Computed values

| Crystal | Space group | Case | Functional | Remark | Result |
|---|---|---|---|---|---|
| decomposition SiCl2F* → SiClF* + Cl* over Ni-terminated δ-Ni2Si(100), indexed with b < a < c | - | - | harmonic transition-state theory on r2SCAN+rVV10//rev-vdW-DF2 | the same calculation in rev-vdW-DF2 missed its lab check on barriers; only an estimate, as no saddle converged | log10 of the forward rate coefficient in s⁻¹ at 200 °C 11.8; log10 of the forward rate coefficient in s⁻¹ at 300 °C 11.9; log10 of the forward rate coefficient in s⁻¹ at 400 °C 12.0; common logarithm of the rate constant of the back reaction in s⁻¹ per site, at 300 °C and unit coverages 8.7 |
| reaction of [Ru(H2O)6]²⁺ with C6H4N3⁻ in water to give [Ru(C6H4N3)(H2O)5]⁺ and H2O | - | ligand, in any protonation state: benzotriazole | PBE0-D3(BJ)/SMD//B3LYP-D4 with no outer waters | the same calculation in ωB97M-V/SMD missed its lab check; the method's mean absolute error on like measurements is 8.8 log units | log10 of the association constant at 25 °C 19.2 |
| single Al vacancy at the Al-terminated OsAl(100) surface (CsCl type) | - | most stable bulk-truncated termination | PBEsol | not checked against measurements | E_f^eff at 300 °C (relative to stoichiometric bulk) 1.15 eV |
| CuAu-I ordered InGaAs2 | P-4m2 | Si on In's site, an ordered alloy, in its lowest form at each charge | HSE06 | not checked against measurements | formation energy relative to the unstrained crystal at -1.5% hydrostatic volume strain, charge +1, Fermi energy at the valence band edge -83 meV; formation energy relative to the unstrained crystal at +1.5% hydrostatic volume strain, charge +1, Fermi energy at the valence band edge 79 meV; formation energy at -2% (001) biaxial strain relative to the unstrained crystal, charge state +1, Fermi level at the valence band maximum -4 meV; formation energy at +2% (001) biaxial strain relative to the unstrained crystal, charge state +1, Fermi level at the valence band maximum 52 meV; change in defect formation energy at -1% strain under uniaxial stress along [100] of the tetragonal cell for charge state +1, Fermi level at the VBM 36 meV; change in defect formation energy at +1% strain under uniaxial stress along [100] of the tetragonal cell for charge state +1, Fermi level at the VBM 38 meV |
| intermediate in the aqueous cleavage of the Si-O bond of Si(OH)2-O in the ring Si(OH)2O(SiH2O) (a cluster model of strained SiO2) by HF with H3O⁺ | - | 3 further explicit waters, etchant at 1 mol/L, its parts already together, associative path; at this point: adduct | ωB97M-V/SMD//B3LYP-D4 | - | Wiberg bond index (WBI) for the Si-O bond to the departing group 0.45; partial charge on the central Si from IAO population analysis 1.92 e; IAO partial charge of the leaving oxygen atom -1.00 e; Wiberg bond index (WBI) for the new Si-F bond 0.53 |
| TiN | Fm-3m, cubic | vacancy-mediated migration of Au, occupying the N lattice site, associated with a missing N atom | RPBE on r2SCAN geometries | not checked against measurements | solute–vacancy binding enthalpy at 0 K (positive when the pair is bound) 0.04 eV |
| OH-terminated amorphous SiO2 (4.1 OH nm⁻²) | - | reaction O-H* + MoCl5 → O-MoCl4* + HCl at a full inhibitor layer of (dimethylamino)trimethylsilane (bound by SiMe3(NMe2) + H* → SiC3H9* + C2H7N; 2.8 per nm²), surface cell area 1.45 nm² | r2SCAN+rVV10 | not checked against measurements; one patch of a glass that a learned potential made; the separated products may be too high; the slab has a lower form | ΔE_rxn (separated reactants → separated products) 0.57 eV |
| amorphous InGaZnO_x (In/Ga/Zn molar ratio 3/2/1) | - | O atom (bonded to 3 In and 1 Zn at 2.06 to 2.27 Å), quenched, defect-free, sample ID 2 | LAK on r2SCAN geometries | such values missed their lab check; a learned potential made the glass | electric quadrupole coupling constant C_Q of the O-17 nucleus 2.45 MHz |